r²SCAN predicts that IrMgO6Sr2 in I4/m has a number of 5d electrons per iridium atom in filled states of 6.0, a barycentre of the filled part of the Ir 5d band referenced to the valence band edge E_v of -5.37 eV, a number of 2p electrons per oxygen atom in filled states of 5.1 and a barycentre of the filled part of the O 2p band referenced to the valence band edge E_v of -2.96 eV. r²SCAN gives Ag4Al2Y in I4/mmm an imaginary part of the interband dielectric function at 3 eV of 15 and an imaginary part of the interband dielectric function at 5 eV of 4.3. r2SCAN+U gives FeSeO4·H2O in C2/c an energy above the ground-state hull of 40 meV atom⁻¹ and a mass density of 3.63 g/cc. r²SCAN gives F7RbTl2Zn2 in I4/mmm an ab-plane effective electron mass of 0.52 m₀.